Calculated properties

| Crystal | Space group | Case | Method | Electron work function [eV] |
|---|---|---|---|---|
| cobalt boride Co5B16 | Pmma | (001) slab, B (out of 3 B) termination above B, 2 Co, a half-occupied layer of B, 2 B, 4 B, 2 B (out of 3 B) and 2 B | r2SCAN meta-GGA | 5.22 |
| antiperovskite Mn3CuN | Pm-3m | (111) surface, ending in N over Mn3Cu | r2SCAN meta-GGA | 4.88 |
| B2 AuMg(100) surface | - | Mg termination above Au | r2SCAN meta-GGA | 3.26 |
| Ru2FeSn | Fm-3m | (111) surface, ending in Ru over Fe | r2SCAN meta-GGA | 3.92 |
| La3Ga5TaO14 | P321 | (10-10) surface, ending in Ga over O | r2SCAN meta-GGA | 5.28 |
| Y5Rh2O12 | C2/m | (001) surface, ending in Y over 2 O | r2SCAN meta-GGA | 2.24 |
| copper manganese chromium selenide CuMnCr4Se8 | F-43m | (111) slab, Cr termination above Cu | r2SCAN meta-GGA | 3.98 |
| Mg5Pd2 intermetallic | P63/mmc | (10-10) slab, a half-occupied layer of Mg termination above Mg | r2SCAN meta-GGA | 3.60 |